Computed values

r2SCAN+rVV10 gives the etch step (*Ge)2(*GeH)SiH + HF(g) → (*Ge)(*GeH)SiHF + *GeH (HF breaking the Si-Ge back bond) on Si0.5Ge0.5(100)-(2×1), with one H on each dimer atom (at the Si that starts bonded to H at 1.49, Ge at 2.38, Ge at 2.39 and Ge at 2.45 Å, whose 2.39 Å bond breaks, 1.22 nm² cell) (remark: one random arrangement of the alloy) an outward dipole moment of the cell at the TS relative to the unreacted surface of -0.07 e Å, a Hirshfeld (stockholder) charge of the reacting germanium atom in the activated complex of -0.04 e, a Hirshfeld (stockholder) charge of the reacting silicon atom in the activated complex of 0.17 e, a Hirshfeld (stockholder) charge of the reacting fluorine atom in the activated complex of -0.10 e, a Hirshfeld (stockholder) charge of the reacting hydrogen atom in the activated complex of 0.07 e and a change Δp in the outward component of the cell's electric dipole moment from the starting surface to the final state with products adsorbed of -0.11 e Å.
r2SCAN molecular dynamics predicts that one impact of a neutral 25 eV Ar atom on amorphous SiO2 with 1.4 free OH per nm² (incident along the normal, on a line that passes 0.34 Å from O 0.6 Å below the top and 1.46 Å from Si 1.2 Å below the top, slab at 0 K, depths below the host's highest atom, negative above it) (remark: one trajectory, not a mean; a learned potential made the glass) has a depth of the incident particle at 49.4 fs of 0.37 Å, a depth of the incident particle at 67.4 fs of 0.74 Å, a depth of the incident particle at 100.4 fs of 1.38 Å, a depth of the incident particle at 148.4 fs of 2.23 Å, a depth of the incident particle at 262.4 fs of 1.63 Å and a depth of the incident particle at 329.9 fs of 0.58 Å.
r2SCAN-D4//ωB97X-D3(BJ) gives the splitting of a free Al(SiH3)Cl molecule into neutral Al(SiH3) and Cl fragments (remark: not checked against measurements) a dissociation energy at 0 K of 4.13 eV.
optB88-vdW//rev-vdW-DF2 gives the reaction Rh(EtCp)* → Rh(cyclo[C(CHCH3)CHCHCHCH])* + H* on Rh(111) precovered with 4.0 N per nm² (1.01 nm² cell) (remark: this method puts whole depositions too far uphill) a ΔrE for separately adsorbed species of 0.44 eV.
r²SCAN gives a Ga atom (bonded to 5 O; 3.75 Å from the defect) at interstitial H (charge -1; as H on metal; nearest metals Zn at 1.7 Å, Zn at 1.8 Å, Zn at 3.5 Å, Ga at 3.6 Å and In at 3.7 Å) in low-density a-InGaZnO4 (ρ = 5.24 g/cm³) (remark: such values missed their lab check; a learned potential made the glass; usually not the lowest form at this charge; includes a lasting rearrangement of the glass) a gallium-71 quadrupolar coupling C_Q of -5.3 MHz and a quadrupolar asymmetry of 0.55.
binary-encounter-Bethe (BEB) theory on Hartree-Fock orbitals with an ωB97M-V threshold gives gaseous In(AsH3) (name: (arsine)indium) (remark: not checked against measurements) a ⟨σ_ion v⟩ for Maxwellian electrons at kT_e = 2 eV of 3.4e-15 m³/s, a ⟨σ_ion v⟩ for Maxwellian electrons at kT_e = 3 eV of 1.2e-14 m³/s, a ⟨σ_ion v⟩ for Maxwellian electrons at kT_e = 5 eV of 3.9e-14 m³/s and a ⟨σ_ion v⟩ for Maxwellian electrons at kT_e = 10 eV of 1.2e-13 m³/s.
LDA on r2SCAN geometries gives glide on (111) with slip vector 1/6[11-2] in zinc sulfide ZnS (space group F-43m, cubic) (in the glide set, with 2×10²⁰ free holes per cm³) (remark: not checked against measurements) an unstable SFE with out-of-plane relaxation only of 858 mJ/m² and a γ-surface energy at the full slip vector, atoms relaxed only perpendicular to the slip plane of 16.5 mJ/m².
harmonic transition-state theory on optB88-vdW//rev-vdW-DF2 predicts that the surface step Rh(CH2CHCH2)* + H* → Rh* + CH3CHCH2* on RhAl(110) terminated by both Al and Rh (remark: the same calculation in rev-vdW-DF2 missed its lab check on barriers; the saddle is only one stage's, and another may be higher; DFT didn't follow the whole path) has a log₁₀(k1/s⁻¹), forward step, per site with θ = 1 for each adsorbed reactant, T = 200 °C of 4.8, a log₁₀(k1/s⁻¹), forward step, per site with θ = 1 for each adsorbed reactant, T = 300 °C of 6.2, a log₁₀(k1/s⁻¹), forward step, per site with θ = 1 for each adsorbed reactant, T = 400 °C of 7.2 and a log10 kb (s⁻¹ per site, unit coverages) at 300 °C of 9.9.
r2SCAN+rVV10 predicts that benzene adsorbed on W(110), with half a layer of O in threefold hollows (2×1) (coverage 0.88 per nm², intact) has a shortest nonbonded C···W distance between adsorbate C and surface W of 3.38 Å.
r²SCAN predicts that an O atom (bonded to 2 Ga and 1 Zn; 2.94 Å from the defect) at an O vacancy (charge +2; the missing O was bonded to 2 In and 2 Ga; nearest metals Ga at 2.2 Å, In at 2.3 Å, In at 2.5 Å, Ga at 2.8 Å and Zn at 3.3 Å) in amorphous indium gallium zinc oxide with an atomic ratio of In:Ga:Zn = 4:1:1 (remark: not checked against measurements; a learned potential made the glass; includes a lasting rearrangement of the glass; without the cell's charged background, about 0.2 eV higher per unit of positive charge; with the core hole its sign may differ) has an initial-state contribution to the O 1s binding energy shift from the average over O atoms in the defect-free film of -0.07 eV and a defect-induced initial-state shift in the O 1s binding energy of the same atom of 0.13 eV.
r2SCAN+rVV10//rev-vdW-DF2 gives the bond scission of adsorbed OCHNCHO that gives OCHNCO* and H* on copper (111) (remark: the same calculation in rev-vdW-DF2 missed its lab check) an activation barrier relative to the adsorbed reactant of 1.44 eV.
r2SCAN+rVV10 predicts that a free-standing (001) film of 8 cation layers cut from polar orthorhombic (Pca21) Hf0.5Zr0.5O2 (polar axis c, Hf and Zr in alternate planes, with 1 × (F⁻ added on the positive face and O replaced by F on the negative face) per 26 Å² cell) (remark: not checked against measurements; rough, as the bare film leaves this phase) has a total-energy change from the pristine slab per charge pair introduced at the surfaces, with HF as reactant and H2O as product (negative = exothermic) of -2.477 eV.
PW6B95-D3(BJ)//ωB97X-D3(BJ) predicts that an intermediate of the gas-phase ligand exchange Ta(CH3)3Cl2 + AlH3 → TaH(CH3)3Cl + AlH2Cl (singlet, with both the old and the new bonds) (remark: not checked against measurements) has a H_rel (298 K, separated reactants as zero) of -93.2 kJ/mol.
r²SCAN predicts that an O atom (bonded to 4 In; 3.25 Å from the defect) at an O vacancy (charge 0; the missing O was bonded to 4 In; nearest metals In at 1.8 Å, In at 2.0 Å, In at 2.8 Å, In at 2.8 Å and In at 3.7 Å) in amorphous ternary oxide containing indium and zinc in a mole ratio of 5 to 1 (remark: not checked against measurements; a learned potential made the glass; the structure isn't a minimum in HSE06; it may ionize in a larger cell; includes a lasting rearrangement of the glass; with the core hole its sign may differ) has an initial-state contribution to the O 1s binding energy shift from the average over O atoms in the defect-free film of 0.08 eV and a defect-induced initial-state shift in the O 1s binding energy of the same atom of -0.31 eV.
PBEsol gives the band of the antisymmetric As-H stretch of AsH2 bonded to Ge (one mode per cell) at the reacting site after the step AsH3(g) → AsH2* + H* (at the two atoms of one dimer (bare Ge and bare Ge)) on Si(001)-(2×1):H surface (termination intact outside the sites involved) (2.4 nm² cell) (remark: the product may have lower forms) an average interatomic distance in the bonds that stretch of 1.534 Å.
optB88-vdW//rev-vdW-DF2 predicts that atomic H on O-precovered Mo(110) (9.1 O/nm²) (1.75 nm² cell) (remark: the same calculation in rev-vdW-DF2 missed its lab check on clean surfaces) has a ΔEf (vs. H2(g)) of -0.50 eV.
r2SCAN-D4//ωB97X-D3(BJ) predicts that the reactant complex of the gas-phase protolysis Pt(CH3)2(cod) + HCl → Pt(CH3)(cod)Cl + CH4 (singlet; cod: 1,5-cyclooctadiene) (remark: not checked against measurements) has a H_rel (298 K, separated reactants as zero) of -33.4 kJ/mol.
r²SCAN gives antipolar orthorhombic (Pbca) ZrO2 with Sr on 6.25% of the cation sites and compensating vacancies on 3.12% of the O sites (stress-free, one quasi-random Zr30Sr2O62 cell) (remark: not checked against measurements) a shortest axis of the pseudocubic unit cell of 5.080 Å, an intermediate pseudocubic lattice constant of 5.174 Å and a max(apc, bpc, cpc) of 5.256 Å.
B2GP-PLYP-D3(BJ)//ωB97X-D3(BJ) gives the gas-phase dissociative ionization e⁻ + V(OH) → V⁺ + OH + 2 e⁻ (remark: not checked against measurements) a thermochemical onset at 0 K of 10.93 eV.
RPBE on rescaled PBEsol geometries gives the (430) surface plane of Ru-Al compound RuAl (space group Pm-3m, cubic) (unreconstructed, vicinal to (110), lowest-energy edge termination in PBEsol at midway chemical potentials, whose least coordinated atom is Al with 8 neighbours, with 0.5 more Al atoms per period than the crystal and its terraces would have) (remark: not checked against measurements) an E_vac − EF of 4.42 eV.
harmonic transition-state theory on RPBE//rev-vdW-DF2 gives the reaction BH2OC(CH3)(CHC(CH3)(O))* → BHOC(CH3)(CHC(CH3)(O))* + H* on Ru(0001) a log10 kb (s⁻¹ per site, unit coverages) at 300 °C of 9.8 and a log10 γ at 300 °C, γ = reaction probability per gas-surface collision of -1.1.
rev-vdW-DF2//r2SCAN+rVV10 gives adsorption system of SiBr4 on hydroxylated HfO2(-111) (monoclinic phase), 2.3 terminal and 2.3 bridging OH nm^-2 (coverage 0.76 per nm², reacted: split into SiBr3 (on Hf and O) and Br (on Hf), 1 Br-Si bond opened) (remark: not checked against measurements; other products may be lower) a reactive chemisorption energy, gas-phase reference (negative = exothermic) of -2.29 eV.
HISS gives F on O's site in amorphous Ga2O3 (at an O site originally bonded to Ga at 1.84 Å, Ga at 1.84 Å, Ga at 1.91 Å) (remark: a learned potential made the glass; not checked against measurements; one site in one model; may include the glass's own relaxation; the ion has left its site, so it's more like an interstitial near a neutral vacancy) a transition level ε(+/-) measured down from the CBM of 0.78 eV.
r2SCAN-D4//ωB97X-D3(BJ) predicts that gaseous WO(NH2)⁺ (triplet, cation of: amidooxotungsten) (remark: the singlet is spin-contaminated, so the true gap may differ much; a ground state's spin is unsure) has a triplet-to-singlet electronic energy change of 0.17 eV.